DFT results

| Crystal | Symmetry | Method | avg. 1NN shell distance (Ru site) [Å] |
|---|---|---|---|
| Ru2GeSi | P21 | PBE | 2.747 |